First-principles data

Pt3Te2 (I4/mmm), atomically thin sheet, layer count 2 by PBE+D3(BJ) => mean NN distance 2.645 Å, out-of-plane distance between the outermost atoms 13.40 Å, mean interlayer d-spacing 8.225 Å
1H-CaAlSi (P-6m2), (11-20) surface, 12.6 Å film by PBE => mean NN distance 2.698 Å, film thickness (nucleus to nucleus) 11.05 Å, shortest interatomic distance 2.412 Å
SnGeBi4Te8 (C2/m), sheet, 2 layers by rev-vdW-DF2 => mean NN distance 3.060 Å, out-of-plane distance between the outermost atoms 25.12 Å, mean interlayer d-spacing 13.94 Å
TaSeTe (R3m), sheet, 3 layers by PBE+D3(BJ) => mean NN distance 2.661 Å, out-of-plane distance between the outermost atoms 16.59 Å, mean interlayer d-spacing 6.536 Å
Fe3PtPd2(110) surface (P4/mmm), 5.8 Å slab by PBE => mean NN distance 2.628 Å, film thickness (nucleus to nucleus) 3.873 Å, shortest interatomic distance 2.584 Å
FeCoSi4(11-20) surface (R-3m), 3.8 Å slab by PBEsol (remark: doubtful) => mean NN distance 2.271 Å, film thickness (nucleus to nucleus) 2.075 Å, shortest interatomic distance 2.265 Å
ScTlS2(11-20) surface (P6_3/mmc), 3.8 Å slab by PBE => mean NN distance 2.618 Å, film thickness (nucleus to nucleus) 2.315 Å, shortest interatomic distance 2.455 Å
Ge2N2O(110) surface (Imm2), 11.8 Å slab by PBE => mean NN distance 1.801 Å, film thickness (nucleus to nucleus) 10.08 Å, shortest interatomic distance 1.749 Å
titanium monocarbide (TiC), slab cut parallel to the (001) plane, ≈13 Å thick, Ti → Zr substitution at the outermost Ti sites by PBEsol => mean NN distance 2.135 Å, out-of-plane distance between the outermost atoms 11.03 Å, substituent–host nearest-neighbor distance in the film 2.150 Å
RuIrO4(010) surface (Cmmm), 9.5 Å slab by r2SCAN => mean NN distance 1.944 Å, film thickness (nucleus to nucleus) 8.783 Å, shortest interatomic distance 1.878 Å
PdNi(10-10) surface (R-3m), 4.6 Å slab by LDA => mean NN distance 2.400 Å, film thickness (nucleus to nucleus) 3.401 Å, shortest interatomic distance 2.338 Å
Hf2Pd(100) surface (I4/mmm), 8.2 Å slab by PBEsol => mean NN distance 2.777 Å, film thickness (nucleus to nucleus) 6.305 Å, shortest interatomic distance 2.738 Å
Hf2Zr2Se4Te3S, sheet by PBEsol => mean NN distance 2.664 Å, out-of-plane distance between the outermost atoms 3.433 Å, a 7.517 Å, b-axis lattice constant 13.04 Å, average bond length from Hf to its 6 closest atoms 2.705 Å, average bond length from Zr to its 6 closest atoms 2.751 Å
ZrGeO4, (001) film, about 10 Å thick, with Se for the outermost O by PBEsol => mean NN distance 1.940 Å, out-of-plane distance between the outermost atoms 11.43 Å, substituent–host nearest-neighbor distance in the film 2.323 Å
YBiI6 (R3), atomically thin sheet, 1 layer thick by PBE+D3(BJ) => mean NN distance 3.036 Å, out-of-plane distance between the outermost atoms 3.560 Å, a 7.522 Å
BaSrCuO2Br(11-20) surface (R3m), 6.1 Å slab by LDA => mean NN distance 2.177 Å, film thickness (nucleus to nucleus) 4.263 Å, shortest interatomic distance 1.767 Å
iron trigallide (FeGa3) (P4_2/mnm), (100) surface, 12.4 Å slab by PBEsol (remark: doubtful) => mean NN distance 2.363 Å, film thickness (nucleus to nucleus) 10.83 Å, shortest interatomic distance 2.243 Å
ordered Hf0.5Zr0.5O2(100) surface (P2_1), 5.0 Å slab by PBEsol => mean NN distance 1.999 Å, film thickness (nucleus to nucleus) 4.190 Å, shortest interatomic distance 1.945 Å
ordered Zr0.5Ti0.5O2(010) surface (P2/c), 11.0 Å slab by PBEsol => mean NN distance 1.911 Å, film thickness (nucleus to nucleus) 9.724 Å, shortest interatomic distance 1.837 Å
cesium triiodide (CsI3) (Pnma), (001) surface, 10.5 Å slab by PBE => mean NN distance 3.195 Å, film thickness (nucleus to nucleus) 10.29 Å, shortest interatomic distance 2.860 Å
ZrTi2FeNi2(010) surface (P2_1/m), 6.2 Å slab by PBEsol (remark: doubtful) => mean NN distance 2.454 Å, film thickness (nucleus to nucleus) 4.610 Å, shortest interatomic distance 2.389 Å
Cs2NaScF6(110) surface (Fm-3m), 12.1 Å slab by LDA => mean NN distance 2.198 Å, film thickness (nucleus to nucleus) 11.63 Å, shortest interatomic distance 1.923 Å
chromium tetraboride (CrB4) (Immm), (110) surface, 4.9 Å slab by PBEsol (remark: doubtful) => mean NN distance 1.749 Å, film thickness (nucleus to nucleus) 3.117 Å, shortest interatomic distance 1.644 Å
calcium zirconium oxide (CaZrO3) (P3m1), (11-20) surface, 5.3 Å slab by LDA => mean NN distance 2.042 Å, film thickness (nucleus to nucleus) 4.567 Å, shortest interatomic distance 1.912 Å